Simulation summary

IrMg3Pt2Y3 (P-62m, No. 189) was studied in MACE-MPA-0 (machine-learned potential), where its shear modulus (Hill average) equals 32.39 GPa, its Young's modulus (Hill average) equals 85.80 GPa, its elastic constant C11 equals 117.2 GPa, its elastic constant C12 equals 60.04 GPa, its elastic constant C13 equals 68.34 GPa and its elastic constant C33 equals 104.5 GPa.
ordered Ge1.5Si1.5C4 (R3m, No. 160) was studied in GFN1-xTB (tight binding), where its shear modulus (Hill average) equals 104.9 GPa, its Young's modulus (Hill average) equals 270.3 GPa, its elastic constant C11 equals 346.7 GPa, its elastic constant C12 equals 176.9 GPa and its elastic constant C13 equals 105.3 GPa.
Within MACE-MPA-0 (machine-learned potential), AgPd2Zn (P4/mmm, No. 123) is found to have a shear modulus (Hill average) of 43.60 GPa, a Young's modulus (Hill average) of 116.7 GPa, an elastic constant C11 of 169.7 GPa, an elastic constant C12 of 80.78 GPa, an elastic constant C13 of 109.4 GPa and an elastic constant C33 of 141.2 GPa.
Hg4Mg6S2TeSe7 (Pm) was studied in MACE-MPA-0 (machine-learned potential), where its shear modulus (Hill average) equals 15.50 GPa, its Young's modulus (Hill average) equals 41.38 GPa, its highest zone-centre vibration of the computed cell equals 336.9 cm⁻¹, its energy of mixing from Hg2Mg3SSe4 and Hg2Mg3STe4 in the R3m structure equals -11.55 meV/atom, its Poisson's ratio (Hill average) equals 0.335 and its longitudinal speed of sound in a polycrystal equals 3.557 km/s.
Within EAM (force field), Ag3Pd5 (Cmmm, No. 65) is found to have a shear modulus (Hill average) of 40.51 GPa, a Young's modulus (Hill average) of 111.9 GPa, a Poisson's ratio (Hill average) of 0.381, a longitudinal speed of sound in a polycrystal of 4.279 km/s, a transverse speed of sound in a polycrystal of 1.876 km/s and an elastic Debye temperature of 253.3 K.
Within DFT-PBEsol, Ca2O4Pt (Pbam, No. 55) is found to have a shear modulus (Hill average) of 59.28 GPa, a Young's modulus (Hill average) of 154.1 GPa, a Poisson's ratio (Hill average) of 0.300, a longitudinal speed of sound in a polycrystal of 5.645 km/s and a transverse speed of sound in a polycrystal of 3.019 km/s.
CuNaPRb (P21/m, No. 11) was studied in DFT-PBEsol, where its shear modulus (Hill average) equals 10.88 GPa, its Young's modulus (Hill average) equals 27.40 GPa, its Poisson's ratio (Hill average) equals 0.260, its longitudinal speed of sound in a polycrystal equals 3.168 km/s, its transverse speed of sound in a polycrystal equals 1.804 km/s and its elastic Debye temperature equals 203.6 K.
CuIr (P4/nmm, No. 129) was studied in PET-OMat-S (machine-learned potential), where its shear modulus (Hill average) equals 101.5 GPa, its Young's modulus (Hill average) equals 262.1 GPa, its elastic constant C11 equals 379.4 GPa, its elastic constant C12 equals 126.6 GPa, its elastic constant C13 equals 167.5 GPa and its elastic constant C33 equals 233.5 GPa.
Within PET-MAD-S 1.6 (machine-learned potential), IrLa2Pd (Amm2, No. 38) is found to have a shear modulus (Hill average) of 18.24 GPa, a Young's modulus (Hill average) of 50.46 GPa, a Poisson's ratio (Hill average) of 0.383, a longitudinal speed of sound in a polycrystal of 3.117 km/s, a transverse speed of sound in a polycrystal of 1.356 km/s and an elastic Debye temperature of 157.8 K.
Hg3SSe2 (Cc, No. 9) was studied in PET-OMAD-S (machine-learned potential), where its shear modulus (Hill average) equals 13.80 GPa, its Young's modulus (Hill average) equals 38.02 GPa, its highest zone-centre vibration of the computed cell equals 255.6 cm⁻¹, its Poisson's ratio (Hill average) equals 0.378, its longitudinal speed of sound in a polycrystal equals 2.975 km/s and its transverse speed of sound in a polycrystal equals 1.318 km/s.
Within PET-MAD-S 1.6 (machine-learned potential), Cu6TaTi2 (P6/mmm, No. 191) is found to have a shear modulus (Hill average) of 46.77 GPa, a Young's modulus (Hill average) of 126.0 GPa, an elastic constant C11 of 243.5 GPa, an elastic constant C12 of 97.68 GPa, an elastic constant C13 of 83.42 GPa and an elastic constant C33 of 224.8 GPa.
Within BEEF-vdW, ordered Ba0.5Ca0.5As0.5P0.5 (P3m1, No. 156) is found to have a shear modulus (Hill average) of 24.36 GPa, a Young's modulus (Hill average) of 60.73 GPa, an energy of mixing from BaCaAs2 and BaCaP2 in the P-6m2 structure of 9.876 meV/atom, a Poisson's ratio (Hill average) of 0.246, a longitudinal speed of sound in a polycrystal of 4.359 km/s and a transverse speed of sound in a polycrystal of 2.528 km/s.
Cu2ZnIn2Se2S3 (Cm) was studied in MACE-MPA-0 (machine-learned potential), where its shear modulus (Hill average) equals 22.37 GPa, its Young's modulus (Hill average) equals 59.67 GPa, its highest zone-centre vibration of the computed cell equals 304.4 cm⁻¹, its energy of mixing from Cu2ZnIn2Se5 and Cu2ZnIn2S5 in the Cm structure equals 6.142 meV/atom, its Poisson's ratio (Hill average) equals 0.334 and its longitudinal speed of sound in a polycrystal equals 4.276 km/s.
IrRu3S8 (R-3, No. 148) was studied in MACE-MPA-0 (machine-learned potential), where its shear modulus (Hill average) equals 133.1 GPa, its Young's modulus (Hill average) equals 334.8 GPa, its highest zone-centre vibration of the computed cell equals 382.3 cm⁻¹, its energy of mixing from IrS2 and RuS2 in the Pa-3 structure equals -16.21 meV/atom, its Poisson's ratio (Hill average) equals 0.258 and its longitudinal speed of sound in a polycrystal equals 7.750 km/s.
Within SevenNet-l3i5 (machine-learned potential), Ge2O8TaY (I-4m2, No. 119) is found to have a shear modulus (Hill average) of 77.96 GPa, a Young's modulus (Hill average) of 205.1 GPa, an elastic constant C11 of 327.0 GPa, an elastic constant C12 of 71.36 GPa, an elastic constant C13 of 119.5 GPa and an elastic constant C33 of 412.7 GPa.
Ag4Zn (C2/m, No. 12) was studied in MACE-MPA-0 (machine-learned potential), where its shear modulus (Hill average) equals 19.82 GPa, its Young's modulus (Hill average) equals 54.90 GPa, its Poisson's ratio (Hill average) equals 0.385, its longitudinal speed of sound in a polycrystal equals 3.338 km/s, its transverse speed of sound in a polycrystal equals 1.444 km/s and its elastic Debye temperature equals 187.6 K.